- C₁₈H₁₄Cl₂OTi (P1̄, no. 2): r²SCAN+rVV10 effective mass of holes at 7° to the a-axis 6.5 m_0, m_h* (10° from b) 31 m_0
- Ba2YInSe5 (Cmc21): r²SCAN+rVV10 C44 20.2 GPa, C55 33.8 GPa, C66 25.7 GPa
- Ni-struvite (NH₄NiPO₄·6H₂O): hybrid DFT (HSE06) calculated E_gap 6.19 eV
- Li2MnTiSe4 (P2/m): DFT (r2SCAN) absolute value of the nuclear quadrupole coupling constant of titanium 6.42 MHz, Ti NQR frequency ν_NQR (highest line) 1.37 MHz